Calculated properties

## orthorhombic PdSn4(110) surface (#68), 5.6-Å-thick slab
DFT-r2SCAN results
DOS within ~0.2 eV of E_F: 0.362 states/eV per atom

## wurtzite CdO (P63mc), (10-10) surface, 9.4 Å film
DFT-PBEsol results
surface energy γ: 0.79 J/m²
experiment: CdO (Fm-3m): mean surface energy 0.5 J/m² (rough surface enthalpy from heat of dissolution of powder, heat of solution calorimetry)

## monoclinic ZnTiMoO6(010) surface (#8), 3.7-Å-thick slab
DFT (LDA) results
surface energy γ: 0.68 J/m²

## monoclinic In4AlGaAs4Sb2 (#5)
AM05 results
remark: doubtful: it includes the strain energy of another functional's geometry
mixing enthalpy with respect to Imm2 In2AlAs2Sb and Imm2 In2GaAs2Sb: 0.656 meV atom⁻¹

## PbSnTe3 (R3m)
optB88-vdW results
remark: doubtful: it includes the strain energy of another functional's geometry
E_form: -0.21 eV per atom

## tetragonal Ga3SbS4(100) surface (#139), 13.7-Å-thick slab
DFT-PBE results
surface energy γ: 0.13 J/m²

## tetragonal Li5VP2O9 (#140), neutral lithium-on-phosphorus antisite defect (Li_P), 34-atom supercell, elemental reference states
DFT-PBE results
energy of formation: 4.80 eV

## SnO2, (001) thin film, approx. thickness 8 Å, Se instead of the outermost O
HSE06+D3(BJ) results
VBM depth below vacuum: 6.48 eV

## Al2CO (P-6m2), (11-20) surface, 3.5 Å film
DFT-r2SCAN results
mean nearest-neighbor separation: 1.890 angstrom
slab thickness between the outermost nuclei: 2.361 angstrom
separation of the closest pair of atoms: 1.855 angstrom

## orthorhombic RuAsN(100) surface (#31), 5.7-Å-thick slab
DFT-r2SCAN results
remark: doubtful: the gap is so narrow that the bands may be crossed or inverted
computed smallest valence-to-conduction band gap at the same k-point: 0.114 eV

## Bi2SbAsS4I4 (Pm)
PET-OMat-S+D3(BJ) (machine-learned potential) results
remark: doubtful: the cell and its end members may not have kept one structure
mixing enthalpy with respect to Pmc21 BiSbS2I2 and Pmc21 BiAsS2I2: 0.644 meV atom⁻¹

## tetragonal Fe6PtAu (#123), neutral missing iron atom (VFe) (next to 8 Fe and 4 Pt), 32 atoms per supercell
r²SCAN+rVV10 results
DOS within ~0.4 eV of E_F: 0.781 states/eV per atom
degree of spin polarisation around E_F: -67.90 %
net spin magnetisation per cell: 68.48 μB
maximum site-projected spin moment: 3.040 μB

## trigonal Ga2NP (#156)
DFT-PBEsol results
E_form: -0.24 eV per atom

## rhombohedral PtTe(11-20) surface (#166), 6.0-Å-thick slab
DFT-PBEsol results
mean nearest-neighbor separation: 2.577 angstrom
slab thickness between the outermost nuclei: 4.670 angstrom
separation of the closest pair of atoms: 2.554 angstrom

## NbWSe4, freestanding sheet
DFT-HSE06 results
remark: doubtful: a reported test of magnetic order or of stability may not show what is said of it
computed band-gap energy: 0.00 eV

## 2H-PbI2, freestanding sheet, thickness of 3 layers
DFT (LDA) results
electron effective mass m*: 0.23 m0

## orthorhombic TaSi2 (#70), neutral missing tantalum atom (VTa), 36 atoms per supercell
DFT-PBE results
avg. 1NN radial relaxation around the defect (+ outward, − inward): -0.061 angstrom
maximum atomic displacement in the host lattice: 0.223 angstrom

## trigonal TiSiC2 (#156)
DFT-PBEsol results
G_VRH: 75.62 GPa
Young's modulus (Voigt–Reuss–Hill average): 200.3 GPa
C11: 340.6 GPa
C12: 115.6 GPa

## tetragonal KNaAl2Te4 (#97)
DFT-r2SCAN results
E_form: -0.89 eV per atom

## rhombohedral Zr2CO (#166)
DFT-PBE results
DOS within ~0.4 eV of E_F: 0.299 states/eV per atom

## monoclinic Sc4O3Se2S(100) surface (#5), 17.5-Å-thick slab
MACE-MPA-0 (machine-learned potential) results
remark: doubtful: the cells may differ in a second way, such as a distortion that only some of them made, so their differences needn't come from the stated change
surface energy γ: -0.25 J/m²

## monoclinic Hf2SiGeTe8 (#8)
vdW-DF-cx results
remark: doubtful: it includes the strain energy of another functional's geometry
mixing enthalpy with respect to Cmc21 HfGeTe4 and Cmc21 HfSiTe4: 0.689 meV atom⁻¹

## PtPdSe2S2, freestanding sheet
PBE0@PBE results
remark: doubtful
EA: 3.96 eV

## orthorhombic In2GaP3(100) surface (#44), 8.0-Å-thick slab
HSE06@PBE results
computed band-gap energy: 1.95 eV

## O3-NaScO2 (R-3m), (11-20) surface, 4.7 Å film
DFT-PBEsol results
EA: 1.78 eV

## monoclinic Mo2VS4Se2 (#8)
PBE+D3(BJ) results
E_form: -0.89 eV per atom

## B1 AlN(110) surface, 4.3-Å-thick slab
LAK results
VBM depth below vacuum: 4.45 eV
experiment: AlN (P63mc): ionisation energy 9.5 eV (air-exposed epitaxial film, unchanged after sputter and anneal, synchrotron ARUPS)

## GaAlAs2 (P3m1), under -0.8% of biaxial strain in the (0001) plane
DFT-PBEsol results
cell parameter a: 3.979 angstrom
lattice parameter c: 6.626 angstrom

## trigonal Cd4As2S(11-20) surface (#156), 4.4-Å-thick slab
DFT-PBEsol results
VBM depth below vacuum: 5.31 eV

## NbW2Si6 (C2/m)
LDA (VWN) results
DOS within ~0.2 eV of E_F: 0.280 states/eV per atom

## MoSe2 (P21/m)
rev-vdW-DF2 results
average interlayer distance d: 6.429 angstrom

## orthorhombic In2AlAs3(100) surface (#44), 4.2-Å-thick slab
PET-MAD-S 1.6 (machine-learned potential) results
surface energy γ: 0.54 J/m²